Computed values

crystal; symmetry; functional; result
YTi2In4; I4/mmm; DFT (r2SCAN); "electron occupation of the 4d subshell per yttrium atom 2.1; occupied Y 4d band centre relative to E_F -1.97 eV; electron occupation of the 3d subshell per titanium atom 2.9; occupied Ti 3d band centre relative to E_F -1.27 eV; electron occupation of the 5s subshell per indium atom 1.1; occupied In 5s band centre relative to E_F -6.12 eV"
Yb₂ScNbO₆; #225; DFT (r2SCAN); "electron occupation of the 4d subshell per niobium atom 2.6; occupied Nb 4d band centre relative to the VBM -7.02 eV; electron occupation of the 2p subshell per oxygen atom 4.9; occupied O 2p band centre relative to the VBM -5.37 eV"
AlCrAsO₆; #163; r²SCAN+U; "electron occupation of the 4p subshell per arsenic atom 1.1; occupied As 4p band centre relative to E_F -6.21 eV; electron occupation of the 2p subshell per oxygen atom 5.0; occupied O 2p band centre relative to E_F -3.52 eV"
C₁₂H₈F₆O₃; #2; r²SCAN+rVV10; "electron occupation of the 2p subshell per carbon atom 2.4; occupied C 2p band centre relative to the VBM -5.61 eV; electron occupation of the 1s subshell per hydrogen atom 0.6; occupied H 1s band centre relative to the VBM -5.80 eV; electron occupation of the 2p subshell per oxygen atom 4.3; occupied O 2p band centre relative to the VBM -4.87 eV"